First-principles data

According to DFT-LDA, Ag2CuNTe4 in P-421m, No. 113 has a heat of formation of 0.29 eV per atom.

According to SevenNet-l3i5 (machine-learned potential), Ti2V2C3N in R-3m (remark: without LO-TO splitting) has a highest Γ-point phonon frequency of 690 cm^-1.